Within PBEsol, tetragonal ScZrCuZn (space group P4mm, no. 99) (on the lattice of ScZrAuZn) is found to have a calculated bandgap energy of 0.00 eV.

orthorhombic Tl3VO4 (space group Imm2, no. 44) was studied in HSE06, where its calculated bandgap energy equals 3.57 eV.

Within LDA, α-Bi2SeO5 (space group Aem2) (-0.8% biaxial strain in the (100) plane) is found to have a calculated bandgap energy of 2.80 eV.

rhombohedral Hg2Zn3S2Se3 (space group R3m, no. 160) (on the lattice of Cd2Zn3S2Se3) was studied in HSE06, where its calculated bandgap energy equals 0.89 eV.

Within sX-LDA, cubic Ba2SrSO6 (space group Fm-3m, no. 225) (at 4.5 GPa) is found to have a calculated bandgap energy of 5.68 eV.

Within r²SCAN, monoclinic Ba3Sc2ZrS7O2 (space group C2/m, no. 12) is found to have a calculated bandgap energy of 0.00 eV.

Within r²SCAN+SOC, tetragonal La2Cu2GeSi (space group P4mm, no. 99) (on the lattice of La2Ru2GeSi) is found to have a calculated bandgap energy of 0.00 eV.

Within PBEsol, monoclinic ordered Pt3Si0.5Ge1.5 (space group C2/m, no. 12) is found to have a calculated bandgap energy of 0.00 eV.

orthorhombic V2MoO8 (space group Cmm2, no. 35) (-1% biaxial strain in the (001) plane) was studied in PBEsol+U, where its calculated bandgap energy equals 1.44 eV.

Within DD-r²SCANH, PSeCl (space group P21/m) is found to have a calculated bandgap energy of 1.12 eV.

Within DD-r²SCANH, tetragonal ScKTe2 (space group P-421m, no. 113) is found to have a calculated bandgap energy of 1.71 eV.

Within HSE06, Cu2PbTe3 (space group Imm2) (on the lattice of Cu2SnTe3) is found to have a calculated bandgap energy of 0.00 eV.